DFT results

Ba2Au4ZnGa3 (C222), Si substituting for Ga (4-fold site), 1 in 9; HSE; substitution energy E$_{sub}$ 0.22 eV
monoclinic silver(I) carbonate, Te on the Ag site, 1/12 substitution; MS-B86bl (remark: doubtful: it includes the strain energy of another functional's geometry); substitution energy E$_{sub}$ -0.36 eV